Computed values

formula; case; theory; remark; result
an O vacancy in amorphous In-Zn oxide (In:Zn = 1:1); mean over sites; HISS + transition-state theory with r2SCAN prefactors; "a learned potential made the glass; not checked against measurements; only 8 of 28 sites gave a value; in r2SCAN it would probably ionise first at most sites; a larger cell would probably lower r2SCAN's barrier at most sites"; "log10 vacancy hopping rate [s⁻¹], lowest-E_a jump, charge 0, 100 °C -15.3; log10 vacancy hopping rate [s⁻¹], lowest-E_a jump, charge 0, 250 °C -7.1; log10 vacancy hopping rate [s⁻¹], lowest-E_a jump, charge 0, 400 °C -2.5"
OH-covered Cu2O(100) (5.6 bridging OH per nm²), a model for native Cu oxide; reaction HfI4 → HfI3* + I* (with one of the surface's OH pulled off it and onto the Hf in the product's settled form), 1.43 nm² surface unit cell; r2SCAN+rVV10; "this method missed its lab check on barriers; a lower path may exist; includes a rearrangement of the surface; the saddle covers only part of the step"; activation energy from the adsorbed state 0.42 eV